At the PBEsol, harmonic level, HfTiMoB2 (Amm2, No. 38) shows a lowest optical phonon at Γ (negative if imaginary) by PBEsol of 160 cm⁻¹, a highest phonon at Γ without the LO shift by PBEsol of 717 cm⁻¹, a lowest phonon among the waves that double the cell (negative if imaginary) by PBEsol of 63 cm⁻¹, a most imaginary phonon (negative, or 0 if there is none) by PBEsol of 0 cm⁻¹, a top of the phonon spectrum by PBEsol of 733 cm⁻¹ and a mean phonon frequency by PBEsol of 344 cm⁻¹. According to r2SCAN+rVV10, CdIn2Se4 (cadmium indium selenide) (P2/m, No. 10) has a density of 6.27 g/cm³, an energy above competing phases of 80 meV/atom, a cohesive energy of 3.12 eV/atom and a states at Fermi level of 0.26 per eV per atom. In the lab, CdIn2Se4 (tetragonal pseudocubic, P-42m) shows a density of 5.54 g/cm³. At the r2SCAN+rVV10 level, TlGaAs2 (I-42d) shows a volume of 26.0 Å³/atom. At the r²SCAN level, Ba2Pd3Ge5 (Ibam, No. 72) shows an energy of formation of -0.62 eV/atom.